## face-centred cubic Ir(111) contact with a 2-atomic-layer rocksalt-structure TiN(001) interlayer, listed from the bottom up, matched at 16:11:16 surface cells, strained by up to 2.4%, each crystal's close-packed rows turned from the last one's by 4° then 4°, the two leads twinned
r2SCAN meta-GGA results
remark: an idealized interface
interlayer spacing between the lower Ir and the TiN: 2.38 Å
closest Ir-N approach between the lower Ir and the TiN: 2.20 Å
closest Ir-Ti approach between the lower Ir and the TiN: 2.51 Å

## L10 TiAl(101) / 4 atomic planes of hcp Ru(0001) / L10 TiAl(101) junction, listed from the bottom up, matched at 2:4:2 surface cells, strained by up to 2.7%, close-packed rows parallel, the two leads aligned
r2SCAN meta-GGA results
remark: an idealized interface
interlayer spacing (between the lower TiAl and the Ru): 2.11 Å
shortest Al–Ru distance across the interface between the lower TiAl and the Ru layer: 2.61 Å
shortest Ti–Ru distance across the interface between the lower TiAl and the Ru layer: 2.64 Å

## the hcp Ru(0001) / 15 atomic planes of N-terminated rock-salt TiN(111) / hcp Ru(0001) junction, listed from the bottom up, matched at 9:7:9 surface cells, strained by up to 1.6%, each crystal's close-packed rows turned from the last one's by 19° then 19°
r2SCAN meta-GGA results
remark: an idealized interface
interlayer spacing between the lower Ru and the TiN: 1.77 Å
closest Ru-N approach between the lower Ru and the TiN: 2.00 Å
closest Ru-Ti approach between the lower Ru and the TiN: 2.83 Å

## Mo/TiN/Mo via interface, bcc Mo(110) on both sides, with 11 atomic planes of N-terminated rock-salt TiN(111), listed from the bottom up, matched at 10:9:10 surface cells, strained by up to 0.9%, close-packed rows parallel
r2SCAN meta-GGA results
remark: an idealized interface
interlayer gap between the TiN and the upper Mo: 1.24 Å
minimum N–Mo separation across the TiN/upper Mo interface: 2.07 Å
minimum Ti–Mo separation across the TiN/upper Mo interface: 2.91 Å

## hcp/bcc Re(0001)/Mo(110) heterointerface, listed from the bottom up, matched at 15:14 surface cells, strained by up to 0.7%, each crystal's close-packed rows turned from the last one's by 11°
r2SCAN meta-GGA results
remark: an idealized interface
out-of-plane layer separation Δz across the Mo-on-Re interface: 2.32 Å
closest Re–Mo contact between the rhenium below and the molybdenum above: 2.52 Å

## Si-terminated fluorite CoSi2(111) / 4 atomic planes of bcc Mo(110) / Si-terminated fluorite CoSi2(111) junction, listed from the bottom up, matched at 8:15:8 surface cells, strained by up to 3%, each crystal's close-packed rows turned from the last one's by 5° then 5°, the two leads aligned
r2SCAN meta-GGA results
remark: an idealized interface
interlayer spacing (between the Mo and the upper CoSi2): 2.06 Å
closest Mo–Si contact between the molybdenum layer and the CoSi₂ above it: 2.38 Å
closest Mo–Co contact between the molybdenum layer and the CoSi₂ above it: 2.73 Å

## face-centred cubic Rh(111) contact with a 2-atomic-layer rocksalt-structure TiN(001) interlayer, listed from the bottom up, matched at 16:11:16 surface cells, strained by up to 1.6%, each crystal's close-packed rows turned from the last one's by 4° then 4°, the two leads aligned
r2SCAN meta-GGA results
remark: an idealized interface
interlayer spacing between the lower Rh and the TiN: 2.29 Å
closest Rh-N approach between the lower Rh and the TiN: 2.21 Å
closest Rh-Ti approach between the lower Rh and the TiN: 2.36 Å

## bcc W(110) / 4 atomic planes of hcp Ti(0001) / fcc Cu(111) junction, listed from the bottom up, matched at 10:9:12 surface cells, strained by up to 2.2%, each crystal's close-packed rows turned from the last one's by 0° then 29°
r2SCAN meta-GGA results
remark: an idealized interface
interlayer separation d (Ti/upper Cu): 2.25 Å
shortest Ti–Cu(upper) distance: 2.49 Å

## fcc Cu(111) / Pnma Rh2Si(010) junction, listed from the bottom up, matched at 14:2 surface cells, strained by up to 2.7%, close-packed rows parallel
r2SCAN meta-GGA results
remark: an idealized interface
interface interlayer spacing, Cu below, Rh₂Si above: 2.19 Å
shortest Cu-Si distance between the lower Cu and the upper Rh₂Si: 2.40 Å
shortest Cu-Rh distance between the lower Cu and the upper Rh₂Si: 2.42 Å

## bcc Mo(110) / 7 atomic planes of N-terminated WC-type TaN(0001) / bcc Mo(110) junction, listed from the bottom up, matched at 15:14:15 surface cells, strained by up to 0.9%, close-packed rows parallel
r2SCAN meta-GGA results
remark: an idealized interface
interlayer spacing between the lower Mo and the TaN: 1.42 Å
closest Mo-N approach between the lower Mo and the TaN: 2.13 Å
closest Mo-Ta approach between the lower Mo and the TaN: 2.82 Å

## CsCl-type IrAl(110) / 4 atomic planes of bcc Ta(110) / CsCl-type IrAl(110) junction, listed from the bottom up, matched at 4:6:4 surface cells, strained by up to 3.1%, each crystal's close-packed rows turned from the last one's by 16° then 16°
r2SCAN meta-GGA results
remark: an idealized interface
interlayer spacing (between the Ta and the upper IrAl): 2.36 Å
closest Ta–Al contact between the tantalum layer and the IrAl above it: 2.80 Å
closest Ta–Ir contact between the tantalum layer and the IrAl above it: 2.69 Å

## L12 Al3Sc(111) / 3 atomic planes of N-terminated rock-salt TiN(111) / L12 Al3Sc(111) junction, listed from the bottom up, matched at 1:4:1 surface cells, strained by up to 2.3%, close-packed rows parallel, the two leads aligned
r2SCAN meta-GGA results
remark: an idealized interface
interplanar spacing across the interface between TiN and the upper Al₃Sc: 1.15 Å
smallest nitrogen-aluminum distance between the TiN and the upper Al₃Sc: 1.99 Å
smallest nitrogen-scandium distance between the TiN and the upper Al₃Sc: 2.18 Å
smallest titanium-aluminum distance between the TiN and the upper Al₃Sc: 2.92 Å
smallest titanium-scandium distance between the TiN and the upper Al₃Sc: 3.04 Å

## the bcc Mo(110) / Pnma Ru2Si(010) junction, listed from the bottom up, matched at 11:2 surface cells, strained by up to 0.4%, each crystal's close-packed rows turned from the last one's by 6°
r2SCAN meta-GGA results
remark: an idealized interface
interface interlayer spacing, Mo below, Ru₂Si above: 2.23 Å
shortest Mo-Si distance between the lower Mo and the upper Ru₂Si: 2.49 Å
shortest Mo-Ru distance between the lower Mo and the upper Ru₂Si: 2.44 Å

## hcp Ru(0001) / 15 atomic planes of Ta-terminated rock-salt TaN(111) / hcp Ru(0001) junction, listed from the bottom up, matched at 4:3:4 surface cells, strained by up to 0.3%, each crystal's close-packed rows turned from the last one's by 30° then 30°
r2SCAN meta-GGA results
remark: an idealized interface; a lower structure may exist
interlayer spacing between the lower Ru and the TaN: 2.21 Å
closest Ru-N approach between the lower Ru and the TaN: 3.63 Å
closest Ru-Ta approach between the lower Ru and the TaN: 2.45 Å

## fcc Cu(111)/TiN(111)/fcc Cu(111) junction with 15 atomic layers of N-terminated rock-salt TiN, listed from the bottom up, matched at 13:9:13 surface cells, strained by up to 1%, each crystal's close-packed rows turned from the last one's by 14° then 14°, the two leads aligned
r2SCAN meta-GGA results
remark: an idealized interface
interlayer gap between the TiN and the upper Cu: 1.76 Å
minimum N–Cu separation across the TiN/upper Cu interface: 1.91 Å
minimum Ti–Cu separation across the TiN/upper Cu interface: 2.77 Å

## fcc Ir(111)/hcp Ti(0001)/fcc Ir(111) junction with 2 atomic layers of Ti, listed from the bottom up, matched at 16:13:16 surface cells, strained by up to 1.8%, each crystal's close-packed rows turned from the last one's by 14° then 14°, the two leads aligned
r2SCAN meta-GGA results
remark: an idealized interface; a layer is distorted or partly rebuilt; a lower structure may exist
interlayer separation d (Ti/upper Ir): 1.83 Å
shortest Ti–Ir(upper) distance: 2.36 Å

## fcc Cu(111) / 3 atomic planes of Ta-terminated rock-salt TaN(111) / hcp Ru(0001) junction, listed from the bottom up, matched at 13:9:12 surface cells, strained by up to 1.4%, each crystal's close-packed rows turned from the last one's by 14° then 30°
r2SCAN meta-GGA results
remark: an idealized interface
interlayer gap between the TaN and the upper Ru: 2.23 Å
minimum N–Ru separation across the TaN/upper Ru interface: 3.57 Å
minimum Ta–Ru separation across the TaN/upper Ru interface: 2.46 Å

## hcp Ru(0001) / W-terminated W5Si3-type W5Si3(110) junction, listed from the bottom up, matched at 16:3 surface cells, strained by up to 0.9%, each crystal's close-packed rows turned from the last one's by 9°
r2SCAN meta-GGA results
remark: an idealized interface; a lower structure may exist
interface interlayer spacing, Ru below, W₅Si₃ above: 0.16 Å
shortest Ru-Si distance between the lower Ru and the upper W₅Si₃: 2.30 Å
shortest Ru-W distance between the lower Ru and the upper W₅Si₃: 2.59 Å